When β-calcium borohydride [P42/m, tetragonal] is calculated with DFT (r2SCAN), the mean Bader charge on calcium atoms is 1.62 e, the mean Bader charge on boron atoms is 1.78 e and the mean Bader charge on hydrogen atoms is -0.65 e.

When orthorhombic PtTa2 [Fmmm, orthorhombic] is calculated with DFT (r2SCAN), the mean Bader charge on tantalum atoms is 0.59 e and the mean Bader charge on platinum atoms is -1.17 e.

We ran DFT (r2SCAN) on trigonal Bi2PdPt [P-3m1, trigonal] and found that its mean Bader charge on palladium atoms is -0.36 e, its mean Bader charge on platinum atoms is -0.78 e and its mean Bader charge on bismuth atoms is 0.57 e.

When monoclinic AgMg3Y [P21/m, monoclinic] is calculated with DFT (r2SCAN), the mean Bader charge on yttrium atoms is 1.45 e, the mean Bader charge on magnesium atoms is 0.57 e and the mean Bader charge on silver atoms is -3.17 e.

When orthorhombic PPd8Sr2 [Amm2, orthorhombic] is calculated with DFT (r2SCAN), the mean Bader charge on strontium atoms is 1.42 e, the mean Bader charge on palladium atoms is -0.34 e and the mean Bader charge on phosphorus atoms is -0.10 e.

We ran DFT (r2SCAN) on monoclinic Ga3N3Ti4Y2 [C2/c, monoclinic] and found that its mean Bader charge on yttrium atoms is 1.65 e, its mean Bader charge on titanium atoms is 1.45 e, its mean Bader charge on gallium atoms is -1.11 e and its mean Bader charge on nitrogen atoms is -1.92 e.

When NaTl2SbCl6 [P21/c] is calculated with r²SCAN+rVV10, the mean Bader charge on sodium atoms is 0.88 e, the mean Bader charge on thallium atoms is 0.77 e, the mean Bader charge on antimony atoms is 1.71 e and the mean Bader charge on chlorine atoms is -0.69 e.

When triclinic C11H15N5O3 [P-1, triclinic] is calculated with r²SCAN+rVV10, the mean Bader charge on carbon atoms is 0.66 e, the mean Bader charge on hydrogen atoms is 0.21 e, the mean Bader charge on oxygen atoms is -1.27 e and the mean Bader charge on nitrogen atoms is -1.32 e.

When trigonal BiCl6TlZn [P-31c, trigonal] is calculated with r²SCAN+rVV10, the mean Bader charge on thallium atoms is 0.79 e, the mean Bader charge on bismuth atoms is 1.76 e, the mean Bader charge on zinc atoms is 1.24 e and the mean Bader charge on chlorine atoms is -0.63 e.

When monoclinic AuZn [P2/m, monoclinic] is calculated with DFT (r2SCAN), the mean Bader charge on gold atoms is -0.62 e and the mean Bader charge on zinc atoms is 0.62 e.

We ran DFT (r2SCAN) on orthorhombic SnTi3 [Pmmn, orthorhombic] and found that its mean Bader charge on titanium atoms is 0.56 e and its mean Bader charge on tin atoms is -1.68 e.

When YbRu2 [P63/mmc] is calculated with DFT (r2SCAN), the mean Bader charge on ytterbium atoms is 1.39 e and the mean Bader charge on ruthenium atoms is -0.70 e.

We ran r²SCAN+U+rVV10 on MnHCl3 [P-1] and found that its mean Bader charge on manganese atoms is 1.45 e, its mean Bader charge on hydrogen atoms is 0.39 e and its mean Bader charge on chlorine atoms is -0.61 e.

We ran DFT (r2SCAN) on rhombohedral AuPt2Zn [R-3m, rhombohedral] and found that its mean Bader charge on platinum atoms is -0.33 e, its mean Bader charge on gold atoms is 0.01 e and its mean Bader charge on zinc atoms is 0.65 e.

We ran DFT (r2SCAN) on rhombohedral InS2Zr [R3m, rhombohedral] and found that its mean Bader charge on indium atoms is 0.43 e, its mean Bader charge on zirconium atoms is 2.04 e and its mean Bader charge on sulfur atoms is -1.24 e.

We ran DFT (r2SCAN) on rhombohedral Eu2O12S3 [R-3c, rhombohedral] and found that its mean Bader charge on europium atoms is 2.29 e, its mean Bader charge on sulfur atoms is 4.15 e and its mean Bader charge on oxygen atoms is -1.42 e.

When monoclinic Ga4Pd2Zr3 [C2/m, monoclinic] is calculated with DFT (r2SCAN), the mean Bader charge on zirconium atoms is 1.38 e, the mean Bader charge on palladium atoms is -1.22 e and the mean Bader charge on gallium atoms is -0.42 e.

When Cs2WCl4F2 [C2/m] is calculated with r²SCAN+U+rVV10, the mean Bader charge on cesium atoms is 0.89 e, the mean Bader charge on tungsten atoms is 2.38 e, the mean Bader charge on chlorine atoms is -0.67 e and the mean Bader charge on fluorine atoms is -0.74 e.

When orthorhombic lead bromide iodide (PbIBr) [Pnma, orthorhombic] is calculated with r²SCAN+rVV10, the mean Bader charge on lead atoms is 1.13 e, the mean Bader charge on iodine atoms is -0.52 e and the mean Bader charge on bromine atoms is -0.62 e.

We ran DFT (r2SCAN) on tetragonal Ga4Ir3RhY2 [P-4m2, tetragonal] and found that its mean Bader charge on yttrium atoms is 1.87 e, its mean Bader charge on rhodium atoms is -0.81 e, its mean Bader charge on iridium atoms is -1.52 e and its mean Bader charge on gallium atoms is 0.41 e.

We ran DFT (r2SCAN) on monoclinic Co2Si4Zr3 [C2/m, monoclinic] and found that its mean Bader charge on zirconium atoms is 1.53 e, its mean Bader charge on cobalt atoms is -0.74 e and its mean Bader charge on silicon atoms is -0.78 e.

We ran r²SCAN+U+rVV10 on monoclinic Ba2Br8CrRb [P2/m, monoclinic] and found that its mean Bader charge on rubidium atoms is 0.89 e, its mean Bader charge on barium atoms is 1.56 e, its mean Bader charge on chromium atoms is 1.48 e and its mean Bader charge on bromine atoms is -0.68 e.

When tetragonal GaI5Tl4 [I4, tetragonal] is calculated with r²SCAN+rVV10, the mean Bader charge on thallium atoms is 0.58 e, the mean Bader charge on gallium atoms is 0.57 e and the mean Bader charge on iodine atoms is -0.58 e.

When orthorhombic NiZn5Zr6 [Immm, orthorhombic] is calculated with DFT (r2SCAN), the mean Bader charge on zirconium atoms is 1.15 e, the mean Bader charge on nickel atoms is -1.41 e and the mean Bader charge on zinc atoms is -1.10 e.